First-principles data

Task: estimate the SevenNet-0 (machine-learned potential) result for Pb substituting for Al in Ni4Al (C2/m) (1 in 6).
Answer: substitution energy E_sub 2.71 eV

Q: What does r2SCAN give for Ti2Ru3Ni2Al3 (C2/m)?
A: The shortest nearest-neighbor distance is 2.511 angstrom.